Ni1 Pt1 Ti1 Zn1 in I4̄m2, #119, -1.5% strain applied along the [100] axis / SevenNet-0 (machine-learned potential) / lowest ω_opt(Γ) (< 0 if imaginary): 80.28 cm^-1
Pt3Au2 in P-3m1 / PET-OMAD-S (machine-learned potential) / lowest ω_opt(Γ) (< 0 if imaginary): 26.44 cm^-1